DFT results

[HSE06 on r2SCAN geometries] a-In-Ga-O (cation ratio In:Ga = 1:5), O atom (bonded to 2 In and 2 Ga; 3.28 Å from the defect) at interstitial H (charge +1; as a hydroxyl; nearest metals Ga at 2.2 Å, Ga at 2.5 Å, In at 2.6 Å, Ga at 2.8 Å and Ga at 3.0 Å) (remark: such values missed their lab check; a learned potential made the glass): ¹⁷O quadrupole coupling constant (C_Q) = -2.55 MHz
[rev-vdW-DF2] bare Re(0001), ordered monolayer of the phosphonic acid C12H27O3P (R-PO(OH)2 → RPO3H* + ½ H2, R = dodecyl), 5.08 molecules per nm², 1 per cell (remark: this kind of calculation missed its lab check): monolayer thickness (top atom of the uncoated surface to top atom of the molecules, excluding H) = 16.2 angstrom
[ωB97M-V/C-PCM//B3LYP-D4] Si–Sn bond oxidation by peracetic acid in water (SiH3–SnH3 cluster model of SiGeSn), explicit solvation by 3 extra waters, 1 molar etchant, oxidation in more than one elementary step (remark: this method missed its lab check): free energy of the pre-reaction complex with respect to the isolated reactants at 25 °C = 34.5 kJ/mol, relative Gibbs energy of the intermediate adduct (25 °C, separated reactants taken as zero) = 91.0 kJ/mol, G_rel of TS2 (Sn–O formation, Si–Sn and O–O scission, H-transfer, 25 °C, zero at isolated reactants) = 110.4 kJ/mol, ΔG of the product complex vs. separated reactants (25 °C) = -392.7 kJ/mol
[RPBE on r2SCAN+rVV10 geometries] polar tetragonal (P4mm) KNbO3(001) slab between the (001) faces of two short-circuited rhodium electrodes, film of 16 cation layers, bottom termination NbO2, top termination KO, face-centred cubic Rh electrodes matched to the film lattice, ideal abrupt interfaces, single-domain, P directed away from the bottom interface (remark: not checked against measurements; sensitive to the k-mesh; a band edge is near the Fermi level in r2SCAN+rVV10, so carriers may spill into the film): E⊥ in the film (normal to the film plane, negative if opposing P) = -0.5 MV/cm
[PBEsol (partly with r2SCAN force constants) + T-matrix and Boltzmann transport] ZnInGaO4 in R3m, S_O defect, ordered structure, O site coordinated by 1 Ga and 3 Zn, neutral charge state, defect concentration 1×10²⁰ cm⁻³ (remark: the same calculation in r2SCAN missed its lab check; the real, disordered material conducts heat much less well): mean phonon scattering rate at 0.5 THz due solely to defect-induced IFC changes = 0.0042 ns⁻¹
[LAK on r2SCAN geometries] InGaZnO4 (R3m) with H on 1% of the O sites (4.9×10²⁰ cm⁻³), crystal with Ga and Zn in separate layers, periodic array of neutral dopants, site beside 1 Ga and 3 Zn, at the undoped r2SCAN lattice, no spin-orbit coupling (remark: the same calculation in HSE06 missed its lab check): computed ΔEg on doping (host-like band edges) = 0.085 eV
[LAK on r2SCAN geometries] anatase TiO2 (I41/amd) doped with W on 3.12% of the Ti sites (9.1×10²⁰ cm⁻³), periodic neutral impurities, r2SCAN lattice of the undoped host, spin-orbit coupling neglected (remark: not checked against measurements): majority-spin energy shift due to doping of the lowest-lying state of the split conduction band bottom = -0.068 eV, majority-spin spectral weight of the lowest CBM sublevel = 86 %, dopant-induced energy shift of the second-lowest level arising from conduction-band-edge splitting in the majority-spin channel = 0.230 eV, w2 of the split conduction band minimum (majority spin) = 12 %
[PBEsol ΔSCF on r2SCAN+rVV10 geometries] clean Ta(110) surface, N atom (in C6H18N3Si; bonded to 2 C and Si) of reacted SiH(NMe2)3 (split into C6H18N3Si (on Ta) and H (on Ta)), 0.81 nm⁻² coverage (remark: not checked against measurements; other products may be lower): EB(N 1s) + Φ(adsorbate-free surface) − EB(N 1s, N bonded to 2 C and Si in gas-phase SiH(NMe2)3) = -0.39 eV
[r²SCAN] a Si vacancy near the interface of Al2O3 on Si(001), 8.6 Å into the Si from interface 1, the upper (001) face of Si against Al2O3, at a site bonded to 4 Si (remark: one site in one model; the defect moves or rebonds away from this site; the same calculation in HSE06 missed its lab check): U_eff = E(q+1) + E(q−1) − 2E(q) at q = -2 = 0.77 eV
[r2SCAN+rVV10] (10-10) slab in vacuum with 6 cation layers cleaved from bulk wurtzite AlN (space group P6_3mc), dopants in the second cation layer: 1 Ga for Al in a bare 3×2 cell of 92 Å² (remark: not checked against measurements): solution energy (taking up wurtzite GaN and giving off wurtzite AlN) = 0.005 eV per Ga, doping-induced change in the vacuum level difference (dopant-side surface minus opposite surface) = 0.00 eV
[rev-vdW-DF2] the reaction Ru(EtCp)(dmpd)* + O* → Ru(CH3C(CH2)CHC(CH2)CH2)(EtCp)* + OH* on Ru(10-15) precovered with 5.9 O per nm², 1.69 nm² cell, dmpd: 2,4-dimethylpentadienyl (remark: this method missed its lab check on clean surfaces' barriers; the barrier may be far too high, as the path may not begin at the reactant's lowest pose; the layer rearranges into a higher form than its reference, and a lower one may exist; the search may have missed a lower arrangement of the layer; the clean surface's cell may differ in width): TS energy shift, covered minus clean surface, gas-referenced = 2.33 eV
[r2SCAN on r2SCAN+rVV10 geometries] clean Al(111) surface, C atom (in C4F4; bonded to 2 F and C, and to Al of the surface) of reacted hexafluorobutadiene (split into 2 × F (on Al) and C4F4 (on Al)), 0.91 nm⁻² coverage (remark: other products may be lower): Bader atomic charge q(C) in the electronic ground state = 0.55 e, Bader charge on C in the core-hole state, including the charge of the hole = -0.07 e, Bader electrons gained by the adsorbate upon core-hole creation (overestimates the charge transfer) = 0.55
[transition-state theory on r2SCAN+rVV10] clean GaP(001)-2×4 with mixed dimers, reaction PH2C(CH3)3(g) → PHC(CH3)3* + H* (dissociative adsorption; PHC(CH3)3 goes to the Ga atom and H to the P atom) at the two atoms of one dimer (bare Ga and bare P), 2.36 nm² cell (remark: this method missed its lab check on barriers): base-10 logarithm of the forward reaction rate constant (s⁻¹) from the adsorbed complex at 400 °C = 5.6, base-10 logarithm of the forward reaction rate constant (s⁻¹) from the adsorbed complex at 550 °C = 6.9, base-10 logarithm of the forward reaction rate constant (s⁻¹) from the adsorbed complex at 700 °C = 7.9
[PBE0-D3(BJ)//ωB97X-D3(BJ)] gas-phase dissociation Hf(OMe)4(SMe2) → Hf(OMe)4 + Me2S (remark: not checked against measurements): energy required to break the bond at T = 0 K = 0.40 eV
[rev-vdW-DF2//r2SCAN+rVV10] (110) surface of MgF2, reaction Mg* + 2 F* + 2 N2H4(g) → Mg vacancy + MgF2(N2H4)2(g) at a top Mg atom (originally bonded to 5 F), 1.58 nm² supercell (remark: not checked against measurements): overall reaction energy, normalized per atom removed = 2.98 eV
[ωB97M-V/SMD//B3LYP-D4 with 12 explicit outer waters] [Pt(C2H3N3)2(H2O)2]²⁺ complex in water, square planar, singlet, ligand bound by 2 ring N, protonated at ring N ×2; ligand, in any protonation state: 1,2,4-triazole (remark: a structure keeps a stray imaginary mode): total IAO charge on the outer water molecules = 0.47 e
[HSE06 ΔSCF on r2SCAN geometries] In-Ga-Zn oxide (amorphous, 1:3:6 metal atomic ratio), O atom (neighbours Ga at 1.82 Å (which has 4 O), Ga at 1.83 Å (3 O), Zn at 2.08 Å (4 O); 2.69 Å from the defect) at an O vacancy holding one H (charge +1; as H on metal; the missing O was bonded to 2 Ga and 1 Zn; nearest metals Ga at 1.8 Å, Ga at 1.8 Å, Zn at 2.6 Å, Zn at 3.2 Å and Ga at 3.4 Å) (remark: not checked against measurements; a learned potential made the glass; without the cell's charged background, about 0.2 eV higher per unit of positive charge): O 1s XPS binding energy shift vs. the mean over O atoms in the defect-free film = 0.99 eV
[r²SCAN] a-Ga-Zn-O (cation ratio Ga:Zn = 2:1), Ga atom (bonded to 4 O; 2.38 Å from the defect) at interstitial H (charge +1; as a hydroxyl; nearest metals Zn at 2.3 Å, Ga at 2.4 Å, Zn at 2.5 Å, Ga at 2.7 Å and Ga at 3.2 Å) (remark: such values missed their lab check; a learned potential made the glass; includes a lasting rearrangement of the glass): ⁷¹Ga quadrupole coupling constant (C_Q) = 12.8 MHz, quadrupole asymmetry parameter η = 0.61
[r²SCAN] In-Ga-Zn oxide (amorphous, 3:1:1 metal atomic ratio), In atom (bonded to 5 O; to 6 O without the defect; 3.31 Å from the defect) at an O vacancy holding two H (charge +2; as one H on metal and a hydroxyl; the missing O was bonded to 4 In; nearest metals In at 2.1 Å, In at 2.5 Å, In at 2.6 Å, In at 3.1 Å and In at 3.7 Å) (remark: not checked against measurements; a learned potential made the glass; without the cell's charged background, about 0.2 eV higher per unit of positive charge; with the core hole its sign may differ): In 1s binding energy shift without final-state effects, relative to the In average in the defect-free film = 0.00 eV, change in the atom's initial-state In 1s binding energy on introducing the defect = 0.03 eV
[r2SCAN+rVV10] bare cubic TaN(100), distorted, surface Ta atom (bonded to 5 N, and to As of the adsorbate; 0.6 Å below the adsorbate-free surface's top heavy atom) beside intact adsorbed AsH3, coverage 0.65 per nm² (remark: the thin slab distorts; the surface is metastable, as it has a lower form; at best metastable, as a reacted form is lower): d_min(Ta–N) = 2.20 angstrom, maximum Ta–N bond length = 2.31 angstrom, length of the Ta-As bond to the adsorbed species = 2.71 angstrom
[HSE06] V_O–N pair near the Al2O3/GaN(0001) heterointerface, Ga-face (0001) GaN/a-Al2O3 interface 1, 0.8 Å into the Al2O3 (remark: one site in one model; shallow levels aren't counted): equilibrium trap charge state with the Fermi level at Ev of GaN = 1 e, stable charge q at the GaN conduction-band edge Fermi level position = -1 e
[r²SCAN] amorphous In-Ga-Zn oxide (In:Ga:Zn = 4:1:1), O atom (bonded to 3 In; to 3 In and 1 Ga without the defect; 2.73 Å from the defect) at an O vacancy holding one H (charge -1; as H on metal; the missing O was bonded to 1 In and 2 Ga; nearest metals Ga at 1.6 Å, In at 1.7 Å, Ga at 2.1 Å, In at 3.5 Å and In at 3.6 Å) (remark: such values missed their lab check; a learned potential made the glass; it may ionize in a larger cell; metals trap two of the electrons, and in HSE06 such forms are almost never as stable as charge +1): ¹⁷O quadrupole coupling constant (C_Q) = 2.82 MHz, quadrupole asymmetry parameter η = 0.76
[HSE06 ΔSCF on r2SCAN geometries] amorphous In-Zn oxide (In:Zn = 5:1), In atom (with a share of the trapped electrons; neighbours O at 2.10, 2.17 and 2.24 Å; nearest metal In at 2.78 Å; 3.39 Å from the defect) at an O vacancy holding one H (charge -1; as H on metal; the missing O was bonded to 3 In; nearest metals In at 1.9 Å, In at 2.0 Å, In at 3.4 Å, In at 3.5 Å and Zn at 3.5 Å) (remark: not checked against measurements; a learned potential made the glass; it may ionize in a larger cell; metals trap two of the electrons, and in HSE06 such forms are almost never as stable as charge +1; without the cell's charged background, about 0.2 eV higher per unit of positive charge): In 3d XPS binding energy shift vs. the mean over In atoms in the defect-free film = -0.29 eV
[r²SCAN] wurtzite BeO, interstitial Mo (Mo_i) diffusion, path: the lowest for long-range travel within one plane, charge +2 (remark: not checked against measurements): diffusion energy barrier = 1.66 eV, ΔVm (> 0 if the migration barrier rises under compression) = -0.8 Å^3
[ωB97X-D3(BJ)] gas-phase insertion TS for SiH3N(CH3)2 + SiHCl → CH3N(CH3)SiH2SiH2Cl, on the S = 0 spin surface: absolute value of the imaginary frequency = 311 cm⁻¹, sum of Hirshfeld charges on the atoms of the first reactant = 0.13 e
[HSE06] wurtzite ZnO in P63mc, Cu on Zn's site next to N on O's site, charge +3, spin 1/2, about Cs symmetry, nucleus: Cu with 2 O at 1.81 Å and 1 N at 1.88 Å, part of the defect, 1.88 Å from the atom with the most spin (remark: transition-metal guests' couplings missed their lab check; may be spin-contaminated; the orbital term is left out, and may be large): ⁶³Cu anisotropic hyperfine constant b (A∥ = a + 2b) = 170 MHz
[r²SCAN] a-In-Zn-O (cation ratio In:Zn = 2:1), O atom (bonded to 3 In and 1 Zn; 3.51 Å from the defect) at an O vacancy holding two H (charge 0; as two H on metals; the missing O was bonded to 4 In; nearest metals In at 1.9 Å, In at 2.1 Å, In at 2.4 Å, In at 2.6 Å and In at 3.4 Å) (remark: not checked against measurements; a learned potential made the glass; with the core hole its sign may differ): O 1s binding energy shift without final-state effects, relative to the O average in the defect-free film = -0.27 eV, change in the atom's initial-state O 1s binding energy on introducing the defect = -0.01 eV
[r2SCAN+rVV10//rev-vdW-DF2] the reaction (CH3)2NNH2* → CH3N(CH2)NH2* + H* on Mo(110) precovered with 8.0 Cl per nm², 1.12 nm² cell (remark: the same calculation in rev-vdW-DF2 missed its lab check on clean surfaces' barriers; the barrier may be too high, as the path starts above the reactants' lowest state): ETS relative to the gas-phase reactant = 0.56 eV, TS energy shift, covered minus clean surface, gas-referenced = 2.02 eV
[RPBE//rev-vdW-DF2] RhH(PF3)4(a) → RhH(PF3)3(a) + PF3(a) on Rh(111) precovered with 5.7 × 10¹⁴ CO/cm², supercell area of 1.57 nm² (remark: it binds differently on the clean surface; the clean surface's value is doubtful): TS energy shift, covered minus clean surface, gas-referenced = 0.84 eV
[rev-vdW-DF2//r2SCAN+rVV10] W(110) precovered with 0.5 ML O in threefold hollow sites (2×1), with 7.1 Cl/nm² then adsorbed, reaction Cl(g) → Cl(surface), 1.13 nm² supercell (remark: r2SCAN+rVV10 missed its lab check; a rebuilt layer, which a real surface needn't reach): integral reaction energy at this coverage, averaged from zero coverage = -3.36 eV
[GGA-PBEsol] CaO in the rock-salt structure with Ba occupying 1 of the 16 Ca sites in the cell, pseudocubic axes with a ≤ b ≤ c, stress-free Im-3m structure (remark: the same calculation in PBEsol on the r2SCAN+rVV10 structure missed its lab check): aa component of the electronic dielectric tensor = 3.91, ε^∞_bb = 3.91, high-frequency relative permittivity parallel to the c axis = 3.91
[ωB97X-D3(BJ)] encounter complex in the gas-phase protolytic reaction of Nb(CH3)3Cl2 with CH3OH yielding Nb(CH3O)(CH3)3Cl and HCl, spin-zero state: H–Cl distance (bond formed in the reaction) = 2.36 angstrom, Mayer bond order of the H–Cl bond formed in the reaction = 0.05